crystal  symmetry  system  theory  remark  density of states within about 0.4 eV of the Fermi level [states/eV per atom]
TiVN2  R-3m  4 + 4 superlattice  PBEsol  -  0.626
MgIr2Sn2  Pmmn  -  MN15-L  doubtful: the run may have ended in a false, metastable or unconverged electronic or spin state  0.720